unsupported orthorhombic GeO<sub>2</sub>(110) film (α-PbO<sub>2</sub> type, Pbcn, 4 cation layers), indices for (a, b, c) = (4.3, 5.3, 4.8) Å, 2 HF(ads) per 33 Å² on each side; r2SCAN+rVV10 (remark: not checked against measurements); average Bader charge on the cations of cation plane 1, counting inwards from the surface (mean of the two sides): 2.60 e; average Bader charge on the cations of cation plane 2, counting inwards from the surface (mean of the two sides): 2.59 e
freestanding Hf<sub>0.5</sub>Zr<sub>0.5</sub>O<sub>2</sub> membrane with (110) faces and 6 cation layers, derived from the tetragonal P42/nmc polymorph, indices based on a 3.6 × 3.6 × 5.2 Å unit cell, alternating Hf/Zr layers, 1 substitution(s) of 2 Cl for one O per 26 Å² on each side; r2SCAN+rVV10 (remark: not checked against measurements; the film left that phase as it relaxed, and what it became depends on the search); average cation Bader charge in cation layer 1 (counted from the surface with the higher vacuum level): 2.54 e; average cation Bader charge in cation layer 2 (counted from the surface with the higher vacuum level): 2.66 e; average cation Bader charge in cation layer 3 (counted from the surface with the higher vacuum level): 2.66 e; average cation Bader charge in cation layer 4 (counted from the surface with the higher vacuum level): 2.66 e; average cation Bader charge in cation layer 5 (counted from the surface with the higher vacuum level): 2.66 e; average cation Bader charge in cation layer 6 (counted from the surface with the higher vacuum level): 2.55 e
a free-standing (0001) film of 6 cation layers cut from hexagonal (P-3m1) La2O3, indexed on a 3.9 × 3.9 × 6.1 Å cell, 2×2 cell, bare; r2SCAN+rVV10 (remark: not checked against measurements); average Bader charge on the cations of cation plane 1, counting inwards from the surface (mean of the two sides): 2.08 e; average Bader charge on the cations of cation plane 2, counting inwards from the surface (mean of the two sides): 2.08 e; average Bader charge on the cations of cation plane 3, counting inwards from the surface (mean of the two sides): 2.08 e
a free-standing (0001) film of 6 cation layers cut from wurtzite (P63mc) GaN, 2×2 cell, with 1 × (OH⁻ added on the positive face and H⁺ added on the negative face) per 35 Å² cell; r2SCAN+rVV10 (remark: not checked against measurements; without spin, though a triplet is lower in r2SCAN+rVV10; it may have no barrier to the lower form; only metastable); layer-averaged cation Bader charge (cation layer 1, numbered from the positive face of the polarisation): 1.43 e; layer-averaged cation Bader charge (cation layer 2, numbered from the positive face of the polarisation): 1.61 e; layer-averaged cation Bader charge (cation layer 3, numbered from the positive face of the polarisation): 1.63 e; layer-averaged cation Bader charge (cation layer 4, numbered from the positive face of the polarisation): 1.63 e; layer-averaged cation Bader charge (cation layer 5, numbered from the positive face of the polarisation): 1.63 e; layer-averaged cation Bader charge (cation layer 6, numbered from the positive face of the polarisation): 1.65 e
a free-standing (211) film of 5 cation layers cut from antipolar orthorhombic (Pbca) HfO2, indexed on a 10.0 × 5.2 × 5.0 Å cell, with 3 HF taken up on each face per 89 Å² cell; r2SCAN+rVV10 (remark: not checked against measurements); average Bader charge on the cations of cation plane 1, counting inwards from the surface (mean of the two sides): 2.67 e; average Bader charge on the cations of cation plane 2, counting inwards from the surface (mean of the two sides): 2.66 e; average Bader charge on the cations of cation plane 3, counting inwards from the surface (mean of the two sides): 2.66 e
free-standing α-Al<sub>2</sub>O<sub>3</sub>(10-10) thin film (corundum, R-3c, 12 cation layers), indexed using lattice constants 4.8 × 4.8 × 13.0 Å, O-to-N exchange, 2 × (3 O out, 2 N in) per face per lateral cell of 62 Å²; r2SCAN+rVV10 (remark: not checked against measurements); average Bader charge on the cations of cation plane 1, counting inwards from the surface (mean of the two sides): 2.41 e; average Bader charge on the cations of cation plane 2, counting inwards from the surface (mean of the two sides): 2.46 e; average Bader charge on the cations of cation plane 3, counting inwards from the surface (mean of the two sides): 2.49 e; average Bader charge on the cations of cation plane 4, counting inwards from the surface (mean of the two sides): 2.52 e; average Bader charge on the cations of cation plane 5, counting inwards from the surface (mean of the two sides): 2.52 e; average Bader charge on the cations of cation plane 6, counting inwards from the surface (mean of the two sides): 2.52 e